Calculated properties

When Ge2Si2C in Imm2 (-1.2% (100) biaxial strain) is calculated with PET-OMat-S (machine-learned potential), the V/N is 17 Å³ per atom.

When BaBi2Al2O7 in R32 (under uniaxial strain of -3% in the [0001] direction) is calculated with HSE06 hybrid DFT, the V/N is 17 Å³ per atom.